Calculated properties

We ran DFT-PBEsol on K3Au3H4F2 (space group Cm) and found that its first-shell ⟨d⟩ at the K site is 2.746 Å.
When K2MgCaI6 (space group Pm, monoclinic) is calculated with r2SCAN+rVV10, the first-shell ⟨d⟩ at the K site is 3.638 Å.